compound & system & method & remark & ΔE$_{B}$(O 1s) with respect to the pristine-film O average [eV] \\
\hline
amorphous InGaZnO4 & O atom (neighbours Ga at 1.87 Å (which has 4 O), Ga at 1.96 Å (5 O), Ga at 2.02 Å (6 O), In at 2.21 Å (6 O)), defect-free, quenched sample 4 & r2SCAN ΔSCF & not checked against measurements; a learned potential made the glass & -0.12 \\